DFT results

| Compound | Symmetry | Case | Theory | Remark | Result |
|---|---|---|---|---|---|
| orthorhombic ordered CdTe$_{0.75}$Se$_{0.25}$ | Pmm2, orthorhombic | N atom occupying a Se lattice site | HSE06 | - | acceptor level (0/-1) above E$_{v}$ 0.04 eV; acceptor level (0/-1) below E$_{c}$ 1.35 eV |
| rhombohedral Ag$_{3}$NO$_{3}$Se | R3c, rhombohedral | native Ag interstitial | r2SCAN with HSE06 band edges | - | donor level (+1/0) above E$_{v}$ 1.77 eV; donor level (+1/0) below E$_{c}$ 0.08 eV |
| β-N$_{4}$Si$_{3}$ | - | complex formed by an O interstitial and an O interstitial | r2SCAN | O_i–O_i can rearrange into a lower defect | acceptor level (0/-1) above E$_{v}$ 1.34 eV; double acceptor level (-1/-2) above E$_{v}$ 1.98 eV |
| LiBeN2H5F4 | Pna21 | Cl on F's site, site 4a at 0.2 0.89 0.8 | r2SCAN with HSE06 band edges | - | donor level (+1/0) above E$_{v}$ 2.27 eV; donor level (+1/0) below E$_{c}$ 5.27 eV |
| m-HfO$_{2}$ | - | Ag atom occupying a Hf lattice site | HSE06 | - | donor level (+1/0) above E$_{v}$ 0.55 eV; donor level (+1/0) below E$_{c}$ 5.17 eV; acceptor level (0/-1) above E$_{v}$ 0.81 eV; acceptor level (0/-1) below E$_{c}$ 4.91 eV; double acceptor level (-1/-2) above E$_{v}$ 1.99 eV; double acceptor level (-1/-2) below E$_{c}$ 3.72 eV |
| MgSe$_{4}$Y$_{2}$ spinel | - | H interstitial | DD-RSH-CAM | - | transition level (+1/-1) above E$_{v}$ 1.86 eV; transition level (+1/-1) below E$_{c}$ 0.80 eV |
| tetragonal Cd$_{3}$O$_{5}$Si | P4/nmm, tetragonal | O vacancy, 2c position, (x, y, z) = (0.25, 0.25, 0.89) | HSE06 | further charges may be stable | transition level (+2/0) above E$_{v}$ 2.04 eV; transition level (+2/0) below E$_{c}$ 0.48 eV |
| 4H-CSi | - | Cu interstitial | DD-RSH-CAM | - | donor level (+1/0) above E$_{v}$ 3.31 eV; donor level (+1/0) below E$_{c}$ 0.05 eV |